1. TiN(111), with a full layer of NH in the places of the next N, tetrakis(tert-butoxo)hafnium adsorbed, 1.47 nm² cell, gas at 10 Pa: transition-state theory on rev-vdW-DF2//r2SCAN+rVV10 (remark: not checked against measurements) log10 θeq of the intact molecule at 250 °C, neglecting reactions -8.4
2. clean Ru(0001), bis(acetylacetonato)dicarbonylruthenium adsorbed on a full inhibitor layer of acetylacetone (enol) (bound by Hacac → C5H7O2* + ½ H2; 2.5 per nm²), less one molecule per cell,, 1.57 nm² periodic slab, gas held at 10 Pa: transition-state theory on optB88-vdW//r2SCAN+rVV10 (remark: not checked against measurements; with estimated vibrations) log10 θeq of the intact molecule at 250 °C, neglecting reactions -1.5
3. chlorinated monoclinic HfO₂(1̄11) slab with a terminal Cl density of 2.3 nm⁻² and a bridging Cl density of 6.9 nm⁻², tricarbonyl(2,3-dimethylbutadiene)ruthenium adsorbed, 1.31 nm² periodic slab, gas held at 10 Pa: transition-state theory on HSE06-D3(BJ)//r2SCAN+rVV10 (remark: not checked against measurements; includes the strain of a crowded layer) log10 θeq of the intact molecule at 250 °C, neglecting reactions -7.9
4. amorphous SiO2 with 4.1 OH per nm², HfCl4 adsorbed on a full inhibitor layer of benzoic acid (bound by PhCOOH + OH* → C7H5O2* + H2O; 3.4 per nm²), 1.45 nm² cell: transition-state theory on r2SCAN+rVV10 (remark: not checked against measurements; one patch of a glass that a learned potential made; the slab has a lower form; with estimated vibrations) Ea(molecular desorption, 250 °C) in the Arrhenius rate law 1.02 eV, log10(A_des / s⁻¹) for molecular desorption at 250 °C 18.0, log10 of the molecular desorption rate constant in s⁻¹ at 150 °C 5.8, log10 of the molecular desorption rate constant in s⁻¹ at 250 °C 8.1, log10 of the molecular desorption rate constant in s⁻¹ at 350 °C 9.7
5. clean W(110), reaction C6H6N* + NH3 → aniline + NH2* at a full inhibitor layer of aniline (bound by aniline → C6H6N* + ½ H2; 2.7 per nm²), 1.48 nm² periodic slab, gas held at 10 Pa: transition-state theory on optB88-vdW//r2SCAN+rVV10 (remark: r2SCAN+rVV10 missed its lab check on layers' densities and losses; includes a rearrangement of the surface; the loss may only thin the layer) log10 of the site-normalized net reaction rate in s⁻¹ at 150 °C, with competing channels neglected -7.6, log10 of the site-normalized net reaction rate in s⁻¹ at 250 °C, with competing channels neglected -4.8, log10 of the site-normalized net reaction rate in s⁻¹ at 350 °C, with competing channels neglected -3.1, log10 of the site-normalized net reaction rate in s⁻¹ at 450 °C, with competing channels neglected -2.3